Within DFT-r2SCAN, Pr3Si2S8Cl (space group C2/c) (remark: has imaginary modes) is found to have a most imaginary phonon frequency of -22 cm-1, a highest phonon frequency of 576 cm-1 and a highest longitudinal phonon frequency at gamma of 576 cm-1.
SiSeS (space group Ima2) was studied in r²SCAN+rVV10, where its rms displacement along one axis at 0 K (Si) equals 0.055 Å, its rms displacement along one axis at 0 K (Se) equals 0.053 Å and its rms displacement along one axis at 0 K (S) equals 0.063 Å.
Within r²SCAN + spin-orbit coupling, mobile electrons in LaScO₂S (space group P4mm) is found to have a highest power factor over relaxation time (with a coefficient of at least 100 microvolt per K, 300 K) of 7.9 ×10¹⁰ W/(m K² s).
NiZrTeO₆ (space group P3̄1c) was studied in r²SCAN+U, where its rms displacement at 298 K (O, c) equals 0.080 Å and its rms displacement at 298 K (O, perpendicular to c) equals 0.078 Å.
K3VBr6 (space group R-3c) (at 300 K) was studied in r²SCAN+U+rVV10, where its median free path (heat carriers) equals 12 nm, its median speed (heat carriers) equals 1.4 km/s and its median lifetime (heat carriers) equals 7.5 ps.
BaMo₂O₂(P₂O₇)₂ (space group P2₁/c) was studied in r²SCAN+U, where its highest phonon frequency equals 1294 cm-1, its highest longitudinal phonon frequency at gamma equals 1293 cm-1, its mean phonon frequency equals 493 cm-1, its Debye temperature of the mean phonon frequency equals 945 K, its widest phonon gap equals 170 cm-1 and its zero point energy equals 91.6 meV/atom.
Within DFT-r2SCAN, CuAl (space group Cmcm) is found to have a phonon energy below which half of the resistivity at 77 K lies of 11 meV.
tetragonal perovskite strontium tantalum oxynitride was studied in DFT-r2SCAN (remark: has imaginary modes), where its most imaginary phonon frequency equals -256 cm-1 and its highest phonon frequency equals 917 cm-1.